First-principles data

* bare TiN(100) versus amorphous SiO2 with 4.1 OH per nm², initial uptake of WCl5 after the inhibitor acetylacetone (enol) (100 Pa; a full layer wherever it stays), precursor at 10 Pa: transition-state theory on rev-vdW-DF2//r2SCAN+rVV10 (no better than guessing on published processes) (remark: this method missed its lab check on sticking probabilities; first steps on ideal surfaces, not a film's selectivity; one patch of a glass that a learned potential made; the limits are for a further step that takes 1 s or no time; the slab has a lower form; this approach missed its lab check on selectivity) lower limit of the base-10 logarithm of the rate of uptake on TiN(100) relative to that on SiO2 at 250 °C -14.5, lower limit of the base-10 logarithm of the rate of uptake on TiN(100) relative to that on SiO2 at 400 °C -11.8, lower limit of the base-10 logarithm of the rate of uptake on TiN(100) relative to that on SiO2 at 550 °C -11.3, log10(r_TiN(100)/r_SiO2) upper bound (250 °C) -9.7, log10(r_TiN(100)/r_SiO2) upper bound (400 °C) -8.0, log10(r_TiN(100)/r_SiO2) upper bound (550 °C) -7.0